Formula  Case  Method  Remark  Bader charge of the reacting Si atom at the transition state [e]  Bader charge of the reacting O atom at the transition state [e]  Bader charge of the reacting Cl atom at the transition state [e]  Bader charge of the reacting H atom at the transition state [e]
OH-covered amorphous SiO2 (4.1 nm⁻²)  etch step (*O)3SiF + HCl(g) → (*O)2SiClF + *OH (HCl breaking the Si-O back bond), Si site, starting bonds (Å): F 1.59, O 1.60, O 1.63, O 1.63, cell 1.45 nm²  r2SCAN+rVV10  one patch of a glass that a learned potential made; one site of one small amorphous model; the reference surface relaxed to a lower form; the surface is metastable, as it has a lower form  3.31  -1.57  -0.72  0.66